First-principles data

| crystal | symmetry | method | result |
|---|---|---|---|
| tetragonal ZnNi15Cr4 | P4/mmm, tetragonal | DFT (r2SCAN) | magnetisation 0.38 T; spin polarisation at Fermi level 88 % |
| monoclinic TiNa2S3 | C2/m, monoclinic | DFT (r2SCAN) | mean Bader basin volume (Na) 8.9 Å³; mean Bader basin volume (Ti) 9.1 Å³; mean Bader basin volume (S) 30.0 Å³ |